Computed values

formula, symmetry, case, theory, remark, result
intermediate of the gas-phase addition Mo((CH3)3CN)2Cl2 + BH3 → MoH(BH2NC(CH3)3)((CH3)3CN)Cl2, -, "on the singlet surface, new bonds made with the old ones still present", PBE0-D3(BJ)//ωB97X-D3(BJ), not checked against measurements, enthalpy at 298 K relative to the separated reactants -137.5 kJ/mol
fcc Rh(111) / Ti-terminated C49 TiSi2(010) junction, -, "stacking from bottom to top, 12:6 coincidence cell, strain ≤ 1.8%, close-packed rows rotated by 14° from one crystal to the next", RPBE, the same calculation in r2SCAN missed its lab check; an idealized interface, work of adhesion (between the lower Rh and the upper TiSi2) 3.55 J/m²
Nb in place of one Ir atom in the top plane of the Ir(100) surface, -, -, r2SCAN+rVV10 on rescaled rev-vdW-DF2 geometries, "the same calculation in rev-vdW-DF2 missed its lab check on pure metals; the real surface reconstructs, unlike this one", "substitution energy (Nb taken from solid Nb, Ir returned to solid Ir) -1.83 eV; segregation energy (from the like site 3.8 Å deep, negative if this site is favored) 0.05 eV"
displacement of H2O from [Rh(NH3)2(H2O)4]³⁺ by NH3 to form [Rh(NH3)3(H2O)3]³⁺ in aqueous solution, -, -, ωB97M-V/SMD//B3LYP-D4 with 12 explicit outer waters, this method missed its lab check; the method's mean absolute error on like measurements is 2.5 log units, log10 of the binding constant at 25 °C 8.5; standard Gibbs energy of reaction at 25 °C -48.3 kJ/mol
hydroxyl-terminated monoclinic HfO2(-111) with 2.3 terminal and 2.3 bridged OH per nm², -, "band of the Hf-F stretch of F bonded to Hf and Mo (mixed with the skeletal bend at Mo bonded to five F and two O; Hf-O stretch of OH bonded to two Hf; the lower in wavenumber of 2 such; one mode per cell) at the reacting site before the step O-MoF5* + H2O → O-MoF4(OH)* + HF (earlier: MoF6 binds at O-H and loses F as HF), A_cell = 1.3 nm²", DFT (PBEsol), "not checked against measurements; other bonds also changed, which the equation doesn't show; less sure, as it couples to atoms that were held; rough, from few k-points", "infrared intensity (per cell, summed over both in-plane directions) 38 km/mol"
"clean (010) face of orthorhombic NiSi (Pnma, shortest axis b)", -, "O atom (bonded to C and Ti) of intact adsorbed Ti(OiPr)4, surface coverage 0.44 nm⁻²", PBEsol ΔSCF on r2SCAN+rVV10 geometries, "not checked against measurements; the thin slab distorts; the surface is metastable, as it has a lower form; partly dissociated, with a bond stretched by over 18%", "core-level O 1s binding-energy shift (relative to O bonded to C and Ti in gaseous Ti(OiPr)4, after adding the adsorbate-free surface's work function) 0.18 eV"
ZrHfO4, Pc, "point defect Ta(Hf), polar orthorhombic phase, Hf and Zr in alternate (001) planes, charge 0, spin 1/2, about C1 symmetry, nucleus: Zr with 7 O at 2.04 to 2.26 Å, 3.46 Å from the atom with the most spin", PBEsol on HSE06 geometries, -, net spin on the atom (in its Voronoi cell) 0.022 electrons
bare (110)-oriented GaAs substrate, -, "etch step *GaCl + Cl2(g) → *GaCl-Cl + Cl (on 1 As), where Cl is shared with Ga (Cl2 splitting its Cl-Cl bond; once the site has reacted with 1 Cl2), 1.35 nm² slab model", rev-vdW-DF2//r2SCAN+rVV10, not checked against measurements, adsorption energy before reaction (negative if bound) -0.69 eV; reaction energy (from the separated reactants to the product) -2.19 eV
α-cristobalite SiO2(101) surface with a single-silanol density of 4.9 nm⁻², -, "reaction O-VOCl2* + H2O → O-VCl2(OH)2* (addition across a double bond; following O-H* + VOCl3 → O-VOCl2* + HCl; the grafted V is bonded to one O of the surface), lateral cell area of 1.63 nm²", r2SCAN+rVV10, -, length of the new V-O bond in the product 1.89 Å; length of the new H-O bond in the product (shorter of two) 0.99 Å; length of the new H-O bond in the product (longer of two) 1.02 Å
Rh, Fm-3m, "substitutional Ge (Rh site) at the 1/2⟨110⟩ dislocation of edge character, dislocation with b = 1/2⟨110⟩ lying along ⟨112⟩ in the (111) slip plane, defect–image distance 9.3 Å along the line", DFT (PBEsol), the same calculation in r2SCAN missed its lab check in other metals, binding energy to the dislocation (positive if they attract) 0.47 eV
"initially bare tetragonal SrTiO3(001), SrO-ended, after adsorbing 14.9 HF per nm²", -, 1.21 nm² cell, r2SCAN+rVV10, "a rebuilt layer, which a real surface needn't reach; from a provisional projection", mean H-O ICOHP (added H bonded to 1 O) -9.23 eV; mean H-O bond order ICOBI (added H bonded to 1 O) 0.73
rocksalt MgO, -, "point defect Li(Mg), net spin moment: 1 μB for charge 0, 0 μB for charge -1", hybrid DFT (HSE06), such energies were too low in their lab check, vertical emission energy if radiative (electron capture at charge 0) 4.99 eV; vertical photoionization energy (hole release from charge 0) 1.55 eV
heavily doped AlAs (F-43m) with 3.12% substitution of Al by Si ([Si] = 6.8×10²⁰ cm⁻³), -, "periodically repeated neutral dopants, lattice constants fixed at the undoped r2SCAN values, no SOC", TASK on r2SCAN geometries, the same calculation in HSE06 missed its lab check, theoretical change in the band gap on doping (between the host-like band edges) -0.066 eV
gas-phase reaction Ti(OH)Br3 + H2O → Ti(OH)2Br2 + HBr, -, -, ωB97X-D3(BJ), -, reaction entropy at 298 K and 1 bar -11.5 J/(mol K); zero-point contribution to the reaction enthalpy -7.5 kJ/mol
rutile SnO2, P42/mnm, "Pd on Sn's site, charge +1, spin 1/2, about C2v symmetry, nucleus: O with 1 Pd at 1.95 Å and 2 Sn at 2.10 Å, 3.9 Å from the atom with the most spin", r2SCAN on HSE06 geometries, "the sign means little, as η is near 1", quadrupole coupling eQVzz/h of ¹⁷O 5.48 MHz
bare RuO2(110), -, "ordered monolayer of the amine C18H39N (R-NH2 → RNH2*, R = octadecyl)", optB88-vdW on rev-vdW-DF2 geometries, "not checked against measurements; r2SCAN+rVV10's magnetism here may be an artefact; a small difference, which magnifies errors; at one density or more, without spin, though the layer may be magnetic", "reaction energy per added molecule (on going from 2.55 to 3.40 per nm², negative if favourable) -3.5 eV; reaction energy per added molecule (on going from 3.40 to 5.10 per nm², negative if favourable) -2.2 eV"
hexagonal InN (P63mc) in which Sn substitutes for 1.39% of the In (dopant concentration 4.5×10²⁰ cm⁻³), -, "periodically repeated neutral dopants, lattice constants fixed at the undoped r2SCAN values, no SOC", TASK on r2SCAN geometries, the same calculation in HSE06 missed its lab check, optical effective mass along c (undoped host with as many electrons in rigid bands) 0.288 m_e; optical effective mass perpendicular to c (undoped host with as many electrons in rigid bands) 0.318 m_e
Ga on Hf's site near the interface of amorphous HfO2 on amorphous InGa3Zn2O8, -, "2.6 Å into the amorphous HfO2 from interface 2, at a site bonded to 6 O", TASK, one site in one model; shallow levels aren't counted, stable charge across the gap of amorphous InGa3Zn2O8 -1 e
gaseous MoCpH(CO), -, name: carbonyl(cyclopentadienyl)hydridomolybdenum, G0W0@ωB97X-D3(BJ)//ωB97X-D3(BJ), not checked against measurements, "binding energy of occupied level 7 (counted from the highest, with levels of like energy grouped) 13.9 eV; binding energy of occupied level 8 (counted from the highest, with levels of like energy grouped) 14.1 eV; binding energy of occupied level 9 (counted from the highest, with levels of like energy grouped) 17.2 eV; binding energy of occupied level 10 (counted from the highest, with levels of like energy grouped) 17.9 eV; binding energy of occupied level 11 (counted from the highest, with levels of like energy grouped) 18.3 eV; binding energy of occupied level 12 (counted from the highest, with levels of like energy grouped) 22.9 eV"
bilayer of GaSe-type In2SSe (S-In-In-Se from the bottom) in AbbA CbbC stacking, -, "sites labeled bottom to top, uppercase for anions and lowercase for cations", DFT (LDA), not checked against measurements, theoretical band gap 1.15 eV
TiSi2, Cmcm, "Si vacancy hopping, self-diffusion, a the shortest and b the longest axis", DFT (r2SCAN), -, relaxation volume (in the lowest state) -3.3 Å³; relaxation volume (at the transition state) -4.9 Å³
additional gold atom in the amorphous TaB2 matrix, -, "relaxed from the largest voids, site-averaged", DFT (r2SCAN), a learned potential made the glass, Bader charge of Au (at rest) -0.75 e; Bader volume of Au (at rest) 17.8 Å³; magnetic moment of Au (at rest) 0 μB; distance from Au to its nearest atom (at rest) 2.14 Å
"bare, unpassivated (-111) surface of the monoclinic polymorph of ZrO2", -, "O atom (bonded to C, and to Zr of the surface; O-C 1.29 Å, O-surface Zr 2.16 Å) of intact adsorbed CoCp(CO)2, surface coverage 0.75 nm⁻²", r2SCAN ΔSCF on r2SCAN+rVV10 geometries, not checked against measurements, initial-state part of the O 1s shift (relative to O bonded to C in gaseous CoCp(CO)2) -1.51 eV
bond-breaking step N2H4* → NH2NH* + hydrogen adatom on molybdenum (110) with a preadsorbed CO density of 12.5 nm⁻², -, lateral cell area: 1.12 nm², r2SCAN+rVV10//rev-vdW-DF2, the same calculation in rev-vdW-DF2 missed its lab check on clean surfaces' barriers; any barrier to entering the layer is left out, energy of the transition state relative to the gas-phase reactant -0.79 eV